First-principles data

Calculations on EuWF₆ [C2/m] with r²SCAN+U yield a resistivity times mean free path along worst axis of 573 ×10⁻¹⁶ Ω m².

With r²SCAN+rVV10, we obtain for InTe₅ [Cm] a mean Bader charge (In) of 0.76 e and a mean Bader charge (Te) of -0.15 e.

With r²SCAN+rVV10, we obtain for CaYbAsBr [R3m] a reflectance (450 nm) of 26 %, a reflectance (550 nm) of 23 %, a reflectance (633 nm) of 19 % and a reflectance (650 nm) of 19 %.

Calculations on TaNb₆Al [Pm-3] with r2SCAN yield a states at Fermi level with spin-orbit coupling of 0.88 per eV per atom and a cohesive energy with spin-orbit coupling of 6.29 eV/atom.

Calculations on La₅ScMg₆ [Cmmm] with r2SCAN yield a nearest neighbours (Sc–Mg) of 3.21 Å and a nearest neighbours (La–Mg) of 3.32 Å.

With r2SCAN, we obtain for V3Se2S2 [C2/m] a states at the Fermi level per eV per atom of its element (V 3d) of 0.11, a states at the Fermi level per eV per atom of its element (Se 4p) of 0.017 and a states at the Fermi level per eV per atom of its element (S 3p) of 0.021.

With r2SCAN, we obtain for Na₂CuRhCl₆ [R3] an energy above hull of 41 meV/atom, a cohesive energy of 3.20 eV/atom and a density of 3.40 g/cm³.

Calculations on ZrNbMn₂ [P4/mmm] with r2SCAN yield an interband ε2 (3 eV) of 14 and an interband ε2 (5 eV) of 11.